DFT results

## tetragonal ordered ScIn0.75Al0.25 in P4/mmm
vdW-DF-cx results
remark: the magnetic order is undecided
magnetization M: 0.0 μB per atom

## orthorhombic BaTi4O9 (barium tetratitanate) in Pmmn
Boltzmann equation in r2SCAN results
wave-like tunneling fraction of the lattice thermal conductivity at 300 K from the Boltzmann transport equation with r2SCAN: 29.36 %
r2SCAN anisotropy ratio (max/min) of the lattice thermal conductivity κL at 300 K: 2.17
lowest directional κL at 300 K (r2SCAN): 1.62 W m-1 K-1
average frequency-normalised phonon broadening at 300 K at the r2SCAN level: 4.2 %
mean κ_lat at T = 300 K obtained by solving the phonon Boltzmann equation with r2SCAN force constants: 2.36 W m-1 K-1
measured: thermal conductivity 0.02 W/(cm K) (ceramic, 298 K)

## rhombohedral Bi3Te4 in R-3m
linear response in PBEsol results
λ: 0.67

## tetragonal ZnNd2BaS5 in I4/mcm
DFT (r2SCAN) results
E_form: -2.1 eV atom⁻¹

## tetragonal AlZn2AgSe4 in I-42m
ensemble Monte Carlo (on r2SCAN's valleys corrected by HSE06) results
transient electron drift velocity averaged over the initial 50 nm at 100 kV/cm: 3.17 10⁷ cm/s
v_drift (electrons, F = 100 kV/cm): 1.11 10⁷ cm/s

## orthorhombic Sr(N3)2 (strontium azide) in Fddd
DFT (r2SCAN) results
E_form: -0.2 eV atom⁻¹
measured: formation enthalpy 8.8 kJ/mol (298 K)

## cubic Sr2Ta2O7 (strontium pyrotantalate) in Fd-3m
DFT (r2SCAN) results
ρ: 7.16 g/cc
E_compound − E_competing phases: 56 meV atom⁻¹
cohesive energy (E_coh): 6.85 eV atom⁻¹

## rhombohedral GaZnAsS in R3m
Boltzmann equation in r2SCAN results
wave-like tunneling fraction of the lattice thermal conductivity at 300 K from the Boltzmann transport equation with r2SCAN: 0.54 %
κph anisotropy ratio (max/min, 300 K, r2SCAN-BTE): 1.02
lowest directional κL at 300 K (r2SCAN, phonon BTE): 19.96 W m-1 K-1
⟨Γ/ω⟩ (phonon BTE, r2SCAN, 300 K): 1.42 %
mean κ_lat at T = 300 K obtained by solving the phonon Boltzmann equation with r2SCAN force constants: 20.25 W m-1 K-1
isotropically averaged lattice contribution to the thermal conductivity for a crystallite size of 20 nm at 300 K (DFT, r2SCAN): 3.82 W m-1 K-1

## cubic Be4ReV in F-43m
DFT (r2SCAN) results
root-mean-square Fermi speed ⟨v_F²⟩^(1/2): 3.66 10⁵ m/s
intraband plasma frequency for a-axis polarisation: 1.92 eV
plasma frequency ωp along b: 1.92 eV
ωp (E ∥ c): 1.92 eV

## hexagonal FeTiAs in P-62m
DFT (r2SCAN) results
ρ: 7.11 g/cc
E_compound − E_competing phases: 28 meV atom⁻¹
cohesive energy (E_coh): 4.75 eV atom⁻¹
DOS at the Fermi level: 0.48 per eV per atom

## NbRh8 in I4/mmm
Meep, on r2SCAN+rVV10 results
wire-grid extinction ratio (ER) at λ = 365 nm: 35.7 dB
365 nm transmittance as a wire-grid polarizer: 76 %

## cubic PdBaSi in P2_13
DFT (PBEsol) results
volume per atom: 24 Å³ per atom

## tetragonal Sn3NaSe4(105) slab in I4/mmm
r2SCAN+rVV10 results
workfunction: 4.5 eV

## orthorhombic Sn2Li4H in Cmmm
DFT (r2SCAN) results
incompressibility: 33 GPa

## orthorhombic Co6Mn5As in Cmmm
phonons alone in PBEsol, with the spins held in order, at 300 K results
phonon-limited electrical resistivity at 300 K: 29.05 uOhm cm

## triclinic Fe2Li6O7 in P-1
r2SCAN+U results
magnetization M: 0.0 μB per atom